Simulation summary

GeBi$_{2}$Te$_{4}$, ultrathin sheet, +1% uniaxial strain along the shortest lattice vector; PBE (remark: doubtful); electron affinity (EA) 4.4 eV
ZrSSe, ultrathin sheet; revTPSS; electron affinity (EA) 5.2 eV
B$_{2}$PN, ultrathin sheet, +0.8% uniaxial strain along the shortest lattice vector; HSE06; electron affinity (EA) 2.8 eV
SnGeSSe$_{3}$, ultrathin sheet; PBEsol (remark: doubtful); electron affinity (EA) 5.6 eV
W$_{2}$MoS$_{5}$Se, ultrathin sheet, -1% uniaxial strain along the shortest lattice vector; PBEsol (remark: doubtful); electron affinity (EA) 4.0 eV
plumbous chloride (PbCl$_{2}$), ultrathin sheet; PBE; electron affinity (EA) 4.4 eV
CdBr2, sheet; PBEsol; electron affinity (EA) 3.9 eV
hafnium(IV) sulfide (HfS$_{2}$), ultrathin sheet, +2% uniaxial strain along the shortest lattice vector; LDA; electron affinity (EA) 5.5 eV
chromic chloride (CrCl$_{3}$), ultrathin sheet; LDA; electron affinity (EA) 4.9 eV
Al$_{4}$Se$_{3}$S, ultrathin sheet; PBE+D3(BJ) (remark: doubtful); electron affinity (EA) 4.1 eV
WCrO$_{6}$, ultrathin sheet; PBE (remark: doubtful); electron affinity (EA) 7.6 eV
WSe2, sheet; r²SCAN; electron affinity (EA) 3.7 eV
MoS2, sheet; PBEsol; electron affinity (EA) 4.2 eV
Sb$_{2}$Se$_{2}$Te, ultrathin sheet; MS2 (remark: doubtful); electron affinity (EA) 4.7 eV
Ge2Sb2S5, sheet; r²SCAN; electron affinity (EA) 4.8 eV
SnSSe, ultrathin sheet; HSE03 (remark: doubtful); electron affinity (EA) 5.2 eV
CrSiTe3, sheet; RPBE; electron affinity (EA) 4.4 eV
ZrSnS$_{2}$Se$_{2}$, ultrathin sheet; HSE06 (remark: doubtful: the step to a band edge, which was taken from another method's bands, may not hold here); electron affinity (EA) 6.1 eV
SnGeSSe, ultrathin sheet; HSE06@PBE (remark: doubtful: the k-points may have missed a band edge, or a crossing of bands); electron affinity (EA) 3.5 eV
ZrTe2I2, sheet, on the lattice of ThTe2I2; BLYP; electron affinity (EA) 4.2 eV
plumbous oxide (PbO), ultrathin sheet, +0.5% uniaxial strain along the shortest lattice vector; PBE0@PBE; electron affinity (EA) 1.6 eV
PbS, sheet, on the lattice of SnS; PBE; electron affinity (EA) 3.0 eV
TiSnS$_{4}$, ultrathin sheet, -1% in-plane biaxial strain; HSE06; electron affinity (EA) 6.1 eV
Sb4S3Se3, sheet; PBE (remark: doubtful); electron affinity (EA) 4.6 eV
BiSbSe$_{3}$, ultrathin sheet, +1.2% in-plane biaxial strain; PBE; electron affinity (EA) 5.2 eV
W$_{2}$SeTe$_{3}$, ultrathin sheet, uniaxial strain of +1.5% in the sheet plane, transverse to the shortest primitive vector; HSE06@PBE (remark: doubtful); electron affinity (EA) 3.2 eV
bismuth tellurium chloride (BiTeCl), ultrathin sheet, -0.8% uniaxial strain along the shortest lattice vector; PBE (remark: doubtful); electron affinity (EA) 3.9 eV
SnMgO$_{2}$, ultrathin sheet, uniaxial Δa/a$_{0}$ = +3% at fixed transverse dimensions, with a the shortest lattice vector; HSEsol (remark: doubtful); electron affinity (EA) 1.2 eV
stannic sulfide (SnS$_{2}$), ultrathin sheet, +3% in-plane biaxial strain; PBE+D3(BJ); electron affinity (EA) 5.3 eV
WV2MoO10, sheet, +1% biaxial strain in its plane; HSEsol; electron affinity (EA) 5.1 eV
WMoSe$_{4}$, ultrathin sheet, +4% in-plane biaxial strain; LDA; electron affinity (EA) 4.4 eV
HfTiS$_{6}$, ultrathin sheet; r²SCAN (remark: doubtful); electron affinity (EA) 5.2 eV